Formula  System  Functional  Remark  log10 of the site-normalised net rate (s⁻¹) at 150 °C, parallel reactions not considered  log10 of the site-normalised net rate (s⁻¹) at 250 °C, parallel reactions not considered  log10 of the site-normalised net rate (s⁻¹) at 350 °C, parallel reactions not considered
amorphous SiO2 surface bearing 4.1 OH groups per nm²  reaction O-H* + ZrCl4 → O-ZrCl3* + HCl at a full inhibitor layer of (dimethylamino)trimethylsilane (bound by SiMe3(NMe2) + H* → SiC3H9* + C2H7N; 2.8 per nm²), less one molecule per cell,, supercell area 1.45 nm², p_gas = 10 Pa  transition-state theory on ωB97M-V//r2SCAN+rVV10  not checked against measurements; one patch of a glass that a learned potential made; the slab has a lower form; with estimated vibrations  2.9  2.4  2.0